Task: estimate the DFT-PBE result for YSc$_{5}$N$_{6}$ (C2/m).
Answer: V/N 12 A^3/atom

Task: estimate the MACE-MPA-0 (machine-learned potential) result for In$_{3}$GaSb$_{2}$P$_{2}$ (Amm2).
Answer: V/N 30 A^3/atom